First-principles data

[r²SCAN+rVV10] Ag3CuIn4Te8 in P-4, (001) surface, ending in half a plane of Te over AgIn, 2 Te, AgIn, 2 Te and CuIn, from the bulk band edges: ionisation energy = 4.56 eV
[r²SCAN with HSE06 band edges] Ba₆SrZr(BO₃)₆ in R-3, substitutional lanthanum on the barium site: free-to-bound emission linewidth at 300 K (hole capture in charge state 0) = 0.74 eV